First-principles data

tetragonal Cu₈Au in I4/mmm, #139 / EAM (force field) / stiffness matrix element C44 83.25 GPa / ν (Hill average) 0.362 / longitudinal acoustic velocity (polycrystalline average) 4.871 km/s / shear sound speed (polycrystalline) 2.267 km/s / Debye characteristic temperature from elastic data 329.4 K
K2HOBr in P21/m, (010) surface, 8.4 Å film / LDA / E_vac − E_CBM 1.90 eV
triclinic As₉Se₂S₄ in P-1, #2 / HSE06+D3(BJ) (remark: doubtful: it includes the strain energy of another functional's geometry) / heat of formation 0.02 eV atom⁻¹
triclinic Pd₈As₂P in P-1, #2 / BEEF-vdW / D(E) averaged from about 0.4 eV below to about 0.4 eV above EF 0.359 states/eV per atom